First-principles data

formula  space group  theory  minimum distance from Y to its nearest neighbors [Å]  longest Y bond length in the first coordination shell [Å]
ScYN2  C2/m, monoclinic  GGA-PBEsol  2.317  2.425
ScYSi2O7  C2, monoclinic  GGA-PBEsol  2.206  2.380
M'-YTaO4  P2/c  GGA-PBE  2.288  2.591
In3Sc2YN6  C2/m, monoclinic  GGA-PBEsol  2.323  2.387
Ga4InYN6  Cm, monoclinic  GGA-PBE  2.258  2.328